DFT results

PET-MAD-S 1.6 (machine-learned potential) run on KSn2Se2S2 (P1) finished: transverse speed of sound in a polycrystal = 1.494 km/s, elastic Debye temperature = 157.1 K
ωB97X run on Li4Hf3TiRh4Pb4 (P-43m) finished: onset of strong absorption (10 per μm) = 5.709 eV, reflectance at 589 nm = 26.47 %, refractive index at 589 nm = 3.119, extinction coefficient at 589 nm = 0.000, refractive index at 193 nm = 5.054, extinction coefficient at 193 nm = 2.767
HSE03 run on CaPdIn2(001) slab (Cmcm), 7.7 Å film (remark: doubtful) finished: density of states within about 0.2 eV of the Fermi level = 0.537 states/eV per atom
r2SCAN+D3(BJ)-ATM run on Rb2OsF2Br4 (C2/m), point defect S(F), 1 in 8 (remark: doubtful: it includes the strain energy of another functional's geometry) finished: substitution energy = 3.12 eV
DFT-PBEsol run on MgHg2Zn2Se5 (I-4m2) finished: bulk modulus = 55 GPa
DFT-HSE06 run on InGa4P2Sb3(11-20) slab (R3m), 6.3 Å film finished: theoretical band gap = 0.76 eV
DFT-HSE06 run on ordered AlP0.5As0.5 (P3m1), point defect Si(Al) (site 5 of 8), 1 in 32 (remark: doubtful) finished: theoretical widest gap near the Fermi level = 1.193 eV, net spin moment of the cell = 0.500 μB, largest spin moment on one atom = 0.018 μB
HISS run on MgSc3In2 (P-3m1), (10-10) surface, 12.9 Å film finished: work function = 3.59 eV
r2SCAN+SOC run on Hf2WSi2(100) slab (P4/mbm), 16.5 Å film finished: density of states within about 0.2 eV of the Fermi level = 0.528 states/eV per atom
r2SCAN+SOC run on Ca2Ag(100) slab (I4/mmm), 5.5 Å film (remark: doubtful: it includes the strain energy of another functional's geometry) finished: surface energy = 0.75 J/m²
SevenNet-l3i5 (machine-learned potential) run on Pb4SnSe2Te3 (C2/m) finished: volume = 32.6 Å³ per atom
DFT-r2SCAN run on BaLaNiRuO6(100) slab (I-4), 11.1 Å film (remark: doubtful: two programs disagree under PBEsol) finished: magnetic moment = 0.50 μB per atom
BEEF-vdW run on KSr2Nb3O9 (P-3m1), point defect Ca(Sr), 1 in 4 (remark: doubtful: it includes the strain energy of another functional's geometry) finished: substitution energy = 0.46 eV
BEEF-vdW run on Ti4C2O(001) slab (C2/m), 13.9 Å film finished: work function = 4.59 eV
DFT-PBEsol run on CaNiSi2 (P63/mmc), (11-20) surface, 3.8 Å film finished: work function = 3.98 eV
DFT-PBEsol run on chalcopyrite ZnSnN2(110) slab, 10.0 Å film finished: theoretical smallest direct gap = 0.476 eV